Simulation summary

When PtNiSi [P42/mmc] is calculated with MACE-MPA-0 (machine-learned potential), the volume is 14.2 Å³/atom.